Simulation summary

C15 ZrV2 by r2SCAN → density of states within about 0.4 eV of the Fermi energy 1.950 states/eV per atom
TiSeS [P3m1], 3 + 3 superlattice by LDA (remark: doubtful) → density of states within about 0.4 eV of the Fermi energy 0.297 states/eV per atom
hexagonal ordered ZrMo0.5W0.5N2 [P-6m2], superlattice, 1/1 stacking by r2SCAN → density of states within about 0.4 eV of the Fermi energy 0.391 states/eV per atom
tetragonal tungsten silicide by PBEsol → density of states within about 0.4 eV of the Fermi energy 0.119 states/eV per atom
Hf2S2TeSe [Cm], 1 + 1 superlattice by WC → density of states within about 0.4 eV of the Fermi energy 0.138 states/eV per atom
tetragonal InSn [P4/mmm], superlattice, 1/1 stacking by PBEsol → density of states within about 0.4 eV of the Fermi energy 0.516 states/eV per atom
hP12-tungsten diboride by r2SCAN → density of states within about 0.4 eV of the Fermi energy 0.245 states/eV per atom
CoNiAl2 [P4/mmm] by PBEsol → density of states within about 0.4 eV of the Fermi energy 0.553 states/eV per atom, spin polarization near the Fermi level 0.51 %, largest on-site spin moment 0.412 μB
trigonal Li2F [P-3m1] by PW91 → density of states within about 0.4 eV of the Fermi energy 0.133 states/eV per atom
MnP-type palladium monogermanide [Pnma] by PBE → density of states within about 0.4 eV of the Fermi energy 0.290 states/eV per atom
rhombohedral Li4GaBSb2 [R-3m], superlattice, 1/1 stacking by PBE → density of states within about 0.4 eV of the Fermi energy 0.192 states/eV per atom, polycrystalline shear modulus in the Voigt-Reuss-Hill approximation 22.75 GPa, Hill Young's modulus EH 56.34 GPa, Poisson's ratio from the Hill-averaged bulk and shear moduli 0.238, longitudinal wave velocity of the polycrystalline aggregate 3.960 km s⁻¹, speed of sound (shear waves, polycrystal) 2.321 km s⁻¹
monoclinic Si6GeCSn4 [Pm], superlattice, 1/1 stacking by revPBE → density of states within about 0.4 eV of the Fermi energy 0.196 states/eV per atom
hexagonal ThZn2 [P6/mmm] by PBEsol → density of states within about 0.4 eV of the Fermi energy 0.883 states/eV per atom
monoclinic FeRuCo2Ni2 [Pm], superlattice, 1/1 stacking by r2SCAN → density of states within about 0.4 eV of the Fermi energy 1.060 states/eV per atom, spin polarization near the Fermi level -56.61 %, largest on-site spin moment 2.866 μB
monoclinic ZrTi2PdSi4 [Pm] by LDA → density of states within about 0.4 eV of the Fermi energy 0.615 states/eV per atom
rhombohedral Mg2LiAu [R-3m], superlattice, 4/4 stacking by PBEsol → density of states within about 0.4 eV of the Fermi energy 0.323 states/eV per atom
orthorhombic ordered Mo0.5W0.5GeSi [Cmm2], superlattice, 2/2 stacking by r2SCAN → density of states within about 0.4 eV of the Fermi energy 0.144 states/eV per atom
tetragonal Pb4GeCSn2 [P-4m2], superlattice, 1/1 stacking by WC → density of states within about 0.4 eV of the Fermi energy 0.379 states/eV per atom
monoclinic Fe2CoNi2 [Cm] by PBE → density of states within about 0.4 eV of the Fermi energy 1.043 states/eV per atom, spin polarization near the Fermi level -57.49 %, largest on-site spin moment 2.643 μB
trigonal ordered Hf0.5Ti0.5SeTe0.5S0.5 [P3m1], superlattice, 1/1 stacking by r2SCAN (remark: doubtful) → density of states within about 0.4 eV of the Fermi energy 0.177 states/eV per atom
hexagonal Cd2BiCl [P-6m2] by r2SCAN (remark: doubtful) → density of states within about 0.4 eV of the Fermi energy 0.214 states/eV per atom
orthorhombic TaVCN [Pmm2], superlattice, 2/2 stacking by revTPSS → density of states within about 0.4 eV of the Fermi energy 0.573 states/eV per atom
ZnCNi3 [Pm-3m] by revPBE (remark: doubtful) → density of states within about 0.4 eV of the Fermi energy 0.663 states/eV per atom
tetragonal Ba2TaSnO6 [P4/mmm], superlattice, 2/2 stacking by r2SCAN → density of states within about 0.4 eV of the Fermi energy 0.148 states/eV per atom
orthorhombic Sb3AlP4 [Pmm2] by TPSS → density of states within about 0.4 eV of the Fermi energy 0.202 states/eV per atom
orthorhombic WGaB [Cmcm] by PBE → density of states within about 0.4 eV of the Fermi energy 0.215 states/eV per atom
orthorhombic TiNbTa2Si8 [C222], superlattice, 2/2 stacking by rev-vdW-DF2 → density of states within about 0.4 eV of the Fermi energy 0.319 states/eV per atom
monoclinic Zr2TaTiSi4 [Pm], superlattice, 2/2 stacking by PBE → density of states within about 0.4 eV of the Fermi energy 0.403 states/eV per atom
α-Zr [P63/mmc] by r2SCAN+SOC → density of states within about 0.4 eV of the Fermi energy 0.962 states/eV per atom
monoclinic ordered Ta0.5Nb0.5WS2Se2 [Pm], superlattice, 2/2 stacking by rev-vdW-DF2 → density of states within about 0.4 eV of the Fermi energy 0.440 states/eV per atom
tetragonal Cu2OS [P-4m2] by LDA (VWN) → density of states within about 0.4 eV of the Fermi energy 0.438 states/eV per atom
orthorhombic TaV [Cmmm], superlattice, 1/1 stacking by PBE → density of states within about 0.4 eV of the Fermi energy 1.547 states/eV per atom, ħω_p (directional average) 7.558 eV, ρ0λ averaged over transport directions 4.106 10⁻¹⁶ Ω m²